DFT results

formula	space group	case	theory	defect formation enthalpy ΔHf [eV]
monoclinic Ca3MoO6	P21/c, monoclinic	neutral vacant O site (VO), O-rich	r²SCAN	4.83
2H-WS2	P63/mmc, hexagonal	neutral vacant S site (VS), S-rich	r²SCAN+rVV10	3.25
tetragonal Ba5BeB2N6	I4/mmm, tetragonal	neutral vacant Ba site (VBa), Ba-rich	r²SCAN+rVV10	3.02
triclinic Li6Zn6SbO4(AsO4)5	P1, triclinic	neutral vacant O site (VO), O-rich	r²SCAN	2.18